DFT results

DFT-HSE06 run on hexagonal lanthanum sesquioxide (P-3m1), vacancy–F complex (VO–FO), charge -1, spin 1, on the O site with 6 La at a mean 2.73 Å and the O site with 4 La at a mean 2.39 Å, about Cs symmetry, nucleus: La with 7 O at 2.36 to 2.78 Å, 5.37 Å from the atom with the most spin, mean of 2 alike (remark: hardly checked against measurements for such a metal; the orbital term is left out, and may be large; the isotropic part lacks core polarization) finished: smallest-magnitude principal value of the ¹³⁹La hyperfine tensor = -6.19 MHz, intermediate-magnitude principal value of the ¹³⁹La hyperfine tensor = -7.94 MHz, principal ¹³⁹La hyperfine coupling of largest magnitude = -8.18 MHz